With HSE, we obtain for a (100) slab of K2NiF4-type C2S (space group I4/mmm) (7.1 Å thick layer) an electron affinity of 1.18 eV.
With GGA-PBEsol, we obtain for a (112̄0) slab of HgCaBr₂ (space group R3̄m) (10.4 Å thick layer) an electron affinity of 2.55 eV.